DFT results

diamond-cubic Ge in Fd-3m, C(Ge)–Bi(Ge) pair, at the measured lattice, charge -1, atom: Ge with 1 C at 1.98 Å and 3 Ge at 2.43 to 2.52 Å, 2.0 Å from the defect; HSE06 ΔSCF on r2SCAN geometries (remark: such values missed their lab check; one k-point can split like atoms by about 0.3 eV); change in germanium 2p binding energy from its perfect-crystal value: -0.03 eV
Si0.5Ge0.5 biaxially strained to match the underlying Si(001) substrate, Ge atom (bonded to 1 Si at 2.41 Å and 2 Ge at 2.46 to 2.53 Å; 2.0 Å from the defect's centre; 4.8 Å into the Si0.5Ge0.5 from the interface) at a Ge vacancy (charge -1; spin moment 1 μB; 3.5 Å into the Si0.5Ge0.5 from the interface) in a stack; PBEsol ΔSCF on HSE06 geometries (remark: atoms' shifts narrowly missed their lab check; one small model of the interface; the mean of any spin-split line); EB(Ge 2p) − ⟨EB⟩(Ge 2p inside defect-free Si0.5Ge0.5): -0.69 eV
alpha-quartz GeO2 in P3121, vacancy of Ge next to a vacancy of O, charge -2, atom: Ge with 4 O at 1.68 to 1.81 Å, 3.0 Å from the defect; HSE06 ΔSCF on r2SCAN geometries (remark: such values missed their lab check; an unsure alignment); change in germanium 2p binding energy from its perfect-crystal value: -2.06 eV
SiO2 on Si0.75Ge0.25(001) strained to Si, Ge atom (bonded to 3 Si at 2.38 to 2.41 Å and 1 Ge at 2.43 Å; 4.8 Å from the defect's centre; 6.2 Å into the Si0.75Ge0.25 from the interface) at interstitial H (charge -1; 8.7 Å into the Si0.75Ge0.25 from the interface) in a stack; r2SCAN ΔSCF on HSE06 geometries (remark: atoms' shifts narrowly missed their lab check; one small model of the interface; the alloy is an ordered stand-in); EB(Ge 2p, with defect) − EB(Ge 2p, same atom without defect): -0.38 eV
GeO2 on Ge(001), Ge atom (bonded to 3 Ge at 2.49 to 2.50 Å; 3.9 Å from the defect's centre; 0.6 Å into the Ge from the interface) at interstitial H (charge -1; 2.6 Å into the amorphous GeO2 from the interface) in a stack; HSE06 ΔSCF (remark: atoms' shifts narrowly missed their lab check; one small model of the interface; atoms move off their sites; the H stays a proton, with its electrons on the stack's own atoms); EB(Ge 2p, with defect) − EB(Ge 2p, same atom without defect): -1.73 eV